First-principles data

Within hybrid DFT (HSE06), substitutional Ag on the In site (Ag_In) in bixbyite In2O3 [Ia-3] (charge -1, spin 1/2, on the In site with 6 O at a mean 2.19 Å, about C2 symmetry, nucleus: In with 6 O at 2.15 to 2.19 Å, 3.75 Å from the atom with the most spin, mean of 2 alike) (remark: the isotropic part lacks core polarization) is found to have a ¹¹⁵In HFC tensor principal value closest to zero of -11.0 MHz, an intermediate-magnitude principal value of the ¹¹⁵In hyperfine tensor of -15.6 MHz and a largest-magnitude principal value of the ¹¹⁵In hyperfine tensor of -16.0 MHz.